DFT results

hydrogen interstitial close to the amorphous HfO<sub>2</sub>/amorphous InGaZnO<sub>4</sub> interface, 5.4 Å inside a-InGaZnO<sub>4</sub> from interface 2, O coordination number 1 (q = +1) and 1 (q = -1); HSE (remark: one site in one model; the H stays a proton, with its electrons on the stack's own atoms; this method missed its lab check); isotropic In-115 hyperfine coupling of the atom with the most spin (charge state 0): 5734.5 MHz
an O vacancy near the interface of amorphous Al2O3 on bixbyite In2O3(001), 0.0 Å into the bixbyite In2O3 from interface 1, at a site bonded to 1 Al + 2 In; HSE (remark: one site in one model; this method missed its lab check); isotropic In-115 hyperfine coupling of the atom with the most spin (charge state +1): 2429.4 MHz
In on As's site near the interface of Al2O3 on In-terminated InAs(001), 5.1 Å into the InAs from interface 1, the upper cation-terminated (001) face of InAs against Al2O3, at a site bonded to 4 In; HSE (remark: one site in one model; this method missed its lab check); isotropic In-115 hyperfine coupling of the atom with the most spin (charge state -1): -97.2 MHz
an O vacancy with 2 N in place of 2 O beside it near the interface of amorphous SiO2 on amorphous InGaZnO4 (model 2), 0.4 Å into the amorphous SiO2 from interface 1; HSE (remark: one site in one model; this method missed its lab check); isotropic In-115 hyperfine coupling of the atom with the most spin (charge state -1): 3764.3 MHz
an O vacancy near the interface of amorphous HfO2 on amorphous In3GaZn2O8, 2.8 Å into the amorphous In3GaZn2O8 from interface 2, at a site bonded to 3 In + 1 Zn; HSE (remark: one site in one model; this method missed its lab check); isotropic In-115 hyperfine coupling of the atom with the most spin (charge state +1): 2528.9 MHz
In-site Al with added H close to the a-Al<sub>2</sub>O<sub>3</sub>/a-In<sub>3</sub>GaZn<sub>2</sub>O<sub>8</sub> interface, 2.3 Å into the a-In<sub>3</sub>GaZn<sub>2</sub>O<sub>8</sub> from interface 1; HSE (remark: one site in one model; this method missed its lab check); isotropic In-115 hyperfine coupling of the atom with the most spin (charge state 0): 4634.6 MHz